Calculations on a Ga atom (bonded to 4 O; 3.55 Å from the defect) at interstitial H (charge -1; as H on metal; nearest metals Ga at 1.5 Å, Ga at 3.6 Å, Ga at 3.6 Å and Zn at 3.9 Å) in reduced-density amorphous InGaZnO<sub>4</sub> (ρ = 4.75 g cm⁻³) with DFT (r2SCAN) (remark: such values missed their lab check; a learned potential made the glass; usually not the lowest form at this charge) yield a ⁷¹Ga quadrupolar coupling constant C_Q of 21.1 MHz and a quadrupolar asymmetry parameter η<sub>Q</sub> of 0.68.